Calculated properties

Within r2SCAN meta-GGA, a Fe dopant on a Ni site (Fe_Ni) in VNi2Al (Fm-3m, #225) (1 in every 16 substituted) (remark: doubtful) is found to have a substitution energy E_sub of 0.18 eV. A neutral C interstitial defect (C_i) in Nb3W5 (Im-3m, #229) (32-site supercell) was studied in HSE06 hybrid DFT, where its near-Fermi-level density of states (DOS, window half-width ≈ 0.4 eV) equals 0.385 states/eV per atom. The (101) surface of HfTa4Nb5 (P4/mmm) (12.9 Å film) was studied in DFT (PBEsol), where its γ_surf equals 2.52 J/m^2. Within rev-vdW-DF2, a film, in (110) orientation, of TiIrO4 (film thickness ca. 9 Å, Miller indices {100} referred to the underlying tetragonal lattice) is found to have an electron work function of 6.83 eV.